Calculated properties

gaseous NF2Cl (name: chlorodifluoroamine) was studied in G0W0@ωB97X-D3(BJ)//ωB97X-D3(BJ) (remark: not checked against measurements), where its binding energy of occupied level 9 (counted from the highest, with levels of like energy grouped) equals 20.5 eV, its binding energy of occupied level 10 (counted from the highest, with levels of like energy grouped) equals 24.8 eV, its binding energy of occupied level 11 (counted from the highest, with levels of like energy grouped) equals 29.2 eV, its binding energy of occupied level 12 (counted from the highest, with levels of like energy grouped) equals 38.7 eV and its binding energy of occupied level 13 (counted from the highest, with levels of like energy grouped) equals 41.1 eV.